## Sc2Ga3AlN6 (100) in C2/m, t_film = 13.6 Å
HSE06 results
VBM depth below vacuum: 4.66 eV

## SrMg2F6 in P-31m
PET-MAD-S 1.6+D3(BJ) (machine-learned potential) results
second-order elastic constant C44: 49.21 GPa
Poisson's ratio (Voigt–Reuss–Hill average): 0.296
longitudinal sound speed in the polycrystalline material: 6.084 km/s
shear sound speed (polycrystalline): 3.275 km/s
Debye characteristic temperature from elastic data: 457.4 K

## Nb6WAl in Pm-3
OFR2 results
mean density of states in a window of roughly ±0.4 eV centred on EF: 0.826 states/eV per atom

## V5S8 in C2/m, Ag on the vanadium site (Ag(V)) (site 3 of 3), substituted fraction x = 1/10
PBEsol results
remark: doubtful: the cells may be in different spin or electronic states, so their differences needn't come from the stated change
mean density of states in a window of roughly ±0.4 eV centred on EF: 0.662 states/eV per atom

## TaNb2WC4 in R3m
HSEsol results
mean density of states in a window of roughly ±0.2 eV centred on EF: 0.291 states/eV per atom

## ZrCuSn in P63mc, (11-20) surface, 6.6 Å film
HISS results
mean density of states in a window of roughly ±0.2 eV centred on EF: 0.598 states/eV per atom

## Ti2Nb2C3N (11-20) in R-3m, t_film = 4.6 Å
PBEsol results
vacuum work function: 3.91 eV

## CaMg2P2O8 (10-11) in P-3, t_film = 7.7 Å
HISS results
E_vac − E_CBM: 1.45 eV

## MgTe in R3m, Bi on the Te site (BiTe) (site 1 of 3), substituted fraction x = 1/21
vdW-DF-C09 results
total spin moment per cell: 1 μ_B
maximum spin magnetic moment on a single atom: 0.542 μ_B

## BaSrIn (110) in F-43m, t_film = 8.6 Å
r²SCAN results
mean NN distance: 3.479 Å
film thickness measured between the outermost atomic centers: 5.864 Å
shortest interatomic distance: 3.423 Å

## IrNiSe4 in C2/m, neutral Ir vacancy, 36-atom cell
rVV10 results
mean density of states in a window of roughly ±0.4 eV centred on EF: 0.522 states/eV per atom

## MgTa2Se2S2 in Pnnm
MS2 results
hole effective mass (harmonic mean over directions): 0.604 mₑ

## W3SnS7Se in P3m1, neutral W vacancy (site 2 of 3), 36-atom cell, from the pure elements
HSE06 results
remark: doubtful: it includes the strain energy of another functional's geometry
formation energy E_f: 5.76 eV

## V2O3F3 in P1, Nb substituting for V (site 1 of 4), 1 in 12
r²SCAN results
calculated width of the largest electronic gap close to EF: 1.214 eV
calculated E_gap (HOMO-LUMO): 0.735 eV

## PdAg4Sn in C2/m, (010) surface, 6.4 Å film
HSE12s results
vacuum work function: 4.24 eV

## HfWSi2C4 in P3m1, Ga on the Si site (GaSi) (site 1 of 2), substituted fraction x = 1/8
MS0 results
remark: doubtful: it includes the strain energy of another functional's geometry
ΔE_sub: 1.49 eV

## SrRh2B2 in Fddd, Ba on the Sr site (BaSr), substituted fraction x = 1/8
PBEsol results
mean density of states in a window of roughly ±0.4 eV centred on EF: 0.245 states/eV per atom

## PbSnSe2 in P4/nmm
HSE06 results
remark: doubtful: the k-points may have missed a band edge, or a crossing of bands
calculated electronic band gap: 0.17 eV

## Ni6Zn2C (111) in Fm-3m, t_film = 4.2 Å
PBEsol results
surface energy per unit area: 2.18 J m⁻²

## Li2RhGa in F-43m, neutral missing Rh atom (VRh), simulation box of 32 atoms
rSCAN results
mean density of states in a window of roughly ±0.4 eV centred on EF: 0.328 states/eV per atom

## VMn2Zn in P4/mmm, (110) surface, 6.2 Å film
LDA results
remark: doubtful
mean density of states in a window of roughly ±0.2 eV centred on EF: 0.898 states/eV per atom
spin polarisation near the Fermi level: -27.87 %
maximum spin magnetic moment on a single atom: 2.552 μ_B

## Ti6RuCu5 (010) in Cmm2, t_film = 19.6 Å
LDA results
mean density of states in a window of roughly ±0.2 eV centred on EF: 0.805 states/eV per atom

## Cd5HgS2Se4 in P1
r²SCAN results
avg. distance from Hg to its 4 NNs: 2.632 Å

## YZnGa2 in P4/mmm, Lu on the Y site (LuY), substituted fraction x = 1/8
PBEsol results
mean density of states in a window of roughly ±0.4 eV centred on EF: 0.336 states/eV per atom